When BaCa2SbAs (P4mm) is calculated with r2SCAN, the refractive indices for light polarised (across c) is 2.522 and the refractive indices for light polarised (along c) is 2.431.